DFT results

r2SCAN gives FeGaV2 (Ama2) a volume of 12.8 A^3/atom.
r2SCAN+U gives F6Fe3O8P3Rb (C2/c) a volume of 13.7 A^3/atom.
r2SCAN+rVV10 gives C16H8O3 (P-1) a volume of 10.2 A^3/atom.
r2SCAN gives Al5MnRh6 (Cmmm) a volume of 13.3 A^3/atom.
r2SCAN gives AsSb2Sc4Te (P2/m) a volume of 24.1 A^3/atom.
r2SCAN+rVV10 predicts that EuI6Rb4 (R-3c) has a volume of 45.8 A^3/atom.
r2SCAN predicts that IrMgO6Rh2 (R3) has a volume of 10.5 A^3/atom.
r2SCAN+rVV10 predicts that Au2Br6Pu (C2/c) has a volume of 31.5 A^3/atom.